{"compound": "second transition state in the aqueous cleavage of the Si-N bond of Si(OSiH3)3-NHSiH3 (a cluster model of silicon oxynitride) by H2PO4⁻", "system": "3 further explicit waters, etchant at 1 mol/L, associative path; at this point: 2 H transfers", "method": "B3LYP-D4/C-PCM", "r(Si–N_leaving) [Å]": 1.804, "imaginary frequency magnitude [cm^-1]": 973}
{"compound": "first activated complex in the acid hydrolysis with H3O⁺ of the Si-N bond of silicon nitride cluster Si(NH2)2(OH)-NHSiH3 in water", "system": "6 further explicit waters, etchant at 1 mol/L, associative path; at this point: Si-O forms", "method": "B3LYP-D4/C-PCM", "r(Si–N_leaving) [Å]": 1.710, "imaginary frequency magnitude [cm^-1]": 105, "incipient Si–O bond length [Å]": 2.369, "entering group–reaction centre–leaving group angle [°]": 84}
{"compound": "eighth transition state in the aqueous cleavage of the Si-N bond of Si(NH2)2-NH in the ring Si(NH2)2NH(SiH2NH)3 (a cluster model of silicon nitride) by water (helped by H3PO4)", "system": "3 further explicit waters, etchant at 1 mol/L, associative path; at this point: Si-N breaks", "method": "B3LYP-D4/C-PCM", "r(Si–N_leaving) [Å]": 2.537, "imaginary frequency magnitude [cm^-1]": 129}
{"compound": "silicon nitride cluster model SiF3-NHSiH3 in the second intermediate state of its Si–N bond-breaking reaction with HF in water", "system": "2 further explicit waters, etchant at 1 mol/L, associative path; at this point: adduct", "method": "B3LYP-D4/C-PCM", "r(Si–N_leaving) [Å]": 1.923}